Calculated properties

Calculations on AgCu3In4Te8(102) (P1, #1) (outermost layer 2 Te, subsurface AgCuIn2, from the bulk band edges) with r²SCAN+rVV10 yield an electron affinity (EA) of 4.4 eV.

Calculations on a neutral Ge vacancy in Cr3Ge (Pm-3n) (Ge-rich) with r²SCAN (remark: ends as Cr on Ge's site beside a vacancy of Cr) yield an unrelaxed E_form of 3.11 eV and a net magnetic moment change Δμ of 0.2 μB.

Calculations on interstitial Se in defect chalcopyrite HgAl2Se4 with r²SCAN with HSE06 band edges yield a (+2/+1) double donor level above the valence band of 1.03 eV, a (+2/+1) double donor level below the conduction band of 1.38 eV, a (+1/0) donor level above the valence band of 1.13 eV and a (+1/0) donor level below the conduction band of 1.28 eV.

Calculations on the (100) surface of Hf4CuP (P4/mcc) (ending in Cu over Hf and, on the other side, ending in Hf over Hf and P) with r²SCAN yield an average surface energy of 2.22 J m⁻² and an azimuthally averaged mean surface stress (tensile > 0) of 2.0 N/m.